{"compound": "NiAs-type PtSn", "space_group": "No. 194", "system": "neutral Sn monovacancy (V_Sn), Sn-rich", "method": "r²SCAN", "ΔE_f [eV]": 2.4}
{"compound": "Ba5O4", "space_group": "No. 87", "system": "neutral O monovacancy (V_O), O-rich", "method": "r2SCAN+rVV10", "ΔE_f [eV]": 6.3}
{"compound": "Hf7N8", "space_group": "No. 2", "system": "neutral N monovacancy (V_N), N-rich", "method": "r²SCAN", "ΔE_f [eV]": 4.0}
{"compound": "SrLaZnRuO6", "space_group": "No. 4", "system": "neutral O monovacancy (V_O), O-rich", "method": "r²SCAN", "ΔE_f [eV]": 3.9}
{"compound": "Sr2Pd12Si7", "space_group": "No. 174", "system": "neutral Pd monovacancy (V_Pd), Pd-rich", "method": "r²SCAN", "ΔE_f [eV]": 1.8}
{"compound": "Ta5Ge3", "space_group": "I4/mcm", "system": "neutral Ta vacancy, Ta-rich", "method": "r²SCAN", "ΔE_f [eV]": 2.1}
{"compound": "Sm5Ir3", "space_group": "No. 130", "system": "neutral Ir monovacancy (V_Ir), Ir-rich", "method": "r²SCAN", "ΔE_f [eV]": 2.1}
{"compound": "PbGa2O4", "space_group": "Ama2", "system": "neutral O vacancy, O-rich", "method": "HSE", "ΔE_f [eV]": 3.8}
{"compound": "AgAlTeSe", "space_group": "No. 24", "system": "neutral Se monovacancy (V_Se), Se-rich", "method": "r2SCAN+rVV10", "ΔE_f [eV]": 2.8}
{"compound": "Zr2TiC2", "space_group": "No. 12", "system": "neutral C monovacancy (V_C), C-rich", "method": "r²SCAN", "ΔE_f [eV]": 2.3}
{"compound": "Ga3AlSb4", "space_group": "P-43m", "system": "neutral Al vacancy, Al-rich", "method": "r2SCAN+rVV10", "ΔE_f [eV]": 2.4}
{"compound": "Mg2Ge3O8", "space_group": "No. 12", "system": "neutral Ge monovacancy (V_Ge), Ge-rich", "method": "r²SCAN", "ΔE_f [eV]": 9.9}
{"compound": "Ag2CdSnTe2Se2", "space_group": "No. 42", "system": "neutral Ag monovacancy (V_Ag), Ag-rich", "method": "r2SCAN+rVV10", "ΔE_f [eV]": 0.4}
{"compound": "YRhCd2", "space_group": "No. 63", "system": "neutral Y monovacancy (V_Y), Y-rich", "method": "r²SCAN", "ΔE_f [eV]": 3.3}
{"compound": "Sc4TiN4", "space_group": "I4/m", "system": "neutral N vacancy, N-rich", "method": "r²SCAN", "ΔE_f [eV]": 4.6}
{"compound": "LaNiAg", "space_group": "Pnma", "system": "neutral La vacancy, La-rich", "method": "r²SCAN", "ΔE_f [eV]": 3.1}
{"compound": "ScInS3", "space_group": "No. 141", "system": "neutral In monovacancy (V_In), In-rich", "method": "r2SCAN+rVV10", "ΔE_f [eV]": 4.3}
{"compound": "trirutile-type nickel tantalate", "system": "neutral Ni monovacancy (V_Ni), Ni-rich", "method": "r²SCAN", "ΔE_f [eV]": 4.4}
{"compound": "TmGaS3", "space_group": "Ama2", "system": "neutral S vacancy, S-rich", "method": "HSE06+D3", "ΔE_f [eV]": 3.1}
{"compound": "SrZnO2 (strontium zincate)", "space_group": "No. 62", "system": "neutral O monovacancy (V_O), O-rich", "method": "r²SCAN", "ΔE_f [eV]": 4.8}
{"compound": "V3Si2O8", "space_group": "No. 7", "system": "neutral vanadium monovacancy (v_V), V-rich", "method": "r2SCAN+U", "ΔE_f [eV]": 3.0}
{"compound": "Zr2AlN MAX phase", "system": "neutral Al monovacancy (V_Al), Al-rich", "method": "r²SCAN", "ΔE_f [eV]": 3.1}
{"compound": "Ag2HgS2", "space_group": "No. 12", "system": "neutral S monovacancy (V_S), S-rich", "method": "r2SCAN+rVV10", "ΔE_f [eV]": 1.5}
{"compound": "Ba3CdNb2O9 (barium cadmium niobate)", "space_group": "No. 164", "system": "neutral Nb monovacancy (V_Nb), Nb-rich", "method": "r²SCAN", "ΔE_f [eV]": 13.7}